Calculated properties

Calculations on Hf4PdC3 [R-3m] with r2SCAN+rVV10 yield a bulk modulus of 205 GPa. Calculations on ZrTa2C3 [Immm] with r2SCAN yield a bulk modulus of 302 GPa. Calculations on InGa3Sb4 [P-43m] with r2SCAN+rVV10 yield a bulk modulus of 53 GPa. Calculations on Na4Au3Al [R3m] with r2SCAN yield a bulk modulus of 46 GPa. With r2SCAN, we obtain for HfNb3C4 [C2/m] a bulk modulus of 295 GPa. Calculations on Hf4S [P2/c] with r2SCAN yield a bulk modulus of 122 GPa. Calculations on MnFeGa [P6_3/mmc] with r2SCAN yield a bulk modulus of 148 GPa. Calculations on DyZr3Ir2 [Fd-3m] with r2SCAN yield a bulk modulus of 114 GPa.